Computed values

bare Ru(0001), bis(ethylcyclopentadienyl)ruthenium adsorbed on a full inhibitor layer of CF3COOH (bound by CF3COOH → C2O2F3* + ½ H2; 6.3 per nm²), 1.57 nm² cell; transition-state theory on r²SCAN+rVV10 (remark: not checked against measurements; with estimated vibrations); Arrhenius desorption activation energy of the intact molecule at 250 °C 0.74 eV; lg(A/s⁻¹) for desorption of the undissociated molecule, T = 250 °C 18.2; base-10 logarithm of the rate constant for desorption of the intact molecule in s⁻¹ at 150 °C 9.5; base-10 logarithm of the rate constant for desorption of the intact molecule in s⁻¹ at 250 °C 11.2; base-10 logarithm of the rate constant for desorption of the intact molecule in s⁻¹ at 350 °C 12.3
W single atom on pristine InSe monolayer, free-standing; r²SCAN+rVV10 (remark: this method missed its lab check); maximum binding energy over all sites, relative to the free atom (positive = bound) 3.60 eV; energy at the penetration transition state, referenced to the free atom -1.06 eV; energy change on moving one W atom from the bulk to its most stable site 4.76 eV; transition-state energy of through-layer migration, bulk tungsten as reference 7.30 eV